Simulation summary

Task: estimate the rev-vdW-DF2 result for the reaction Mo(cyclo[CCHCHCHCHCH])* → Mo* + cyclo[CCHCHCHCHCH]* on Mo/Si-terminated tetragonal MoSi2(110) (remark: DFT didn't follow the whole path).
Answer: Mo-C distance in the transition state (breaking bond) 3.11 Å, magnitude of the transition state's imaginary frequency (rigid slab) 45 cm-1, net Bader charge on the adsorbate in the transition state -1.50 e and zero-point correction to the forward barrier -0.10 eV